| Crystal | Symmetry | System | Theory | Remark | Computed band gap [eV] |
|---|---|---|---|---|---|
| Sc₃In₂Se₆ | - | thin (010)-oriented layer, roughly 12 angstroms thick, using the ordered phase's crystallographic axes, outermost indium atoms replaced by gallium | DFT (PBEsol) | - | 0.00 |
| Rb₃NiO₂ | - | thin (100)-oriented layer, ca. 9 Å thick, outermost rubidium exchanged for cesium | HISS | - | 1.60 |
| Sb₄S₂SeTe₃ | Cm | free-standing 2D crystal, number of layers: 1 | GW (G0W0@r2SCAN) | - | 1.51 |
| Sb₄S₃Te₃ | P2/m | free-standing 2D crystal, 3-layer stack | DFT-LDA | doubtful: the gap is so narrow that the bands may be crossed or inverted | 0.03 |
| ScCuSe₂ | - | thin (110)-oriented layer, ≈11-Å-thick layer, indices in the ordered crystal's lattice basis | HSEsol | - | 1.73 |
| Fe3Ir8 | - | (100) film, about 8 Å thick ({510} on the underlying cubic axes), with Co for the outermost Ir | HSE06 hybrid DFT | - | 0.00 |
| BaCuSe₂ | - | thin (001)-oriented layer, roughly 9 angstroms thick, using the ordered phase's crystallographic axes, outermost selenium atoms replaced by tellurium | HSE06 hybrid DFT | - | 0.00 |
| TiAl3 | - | (111) film, about 11 Å thick, with Ir for the outermost Al | HSE06 hybrid DFT | - | 0.00 |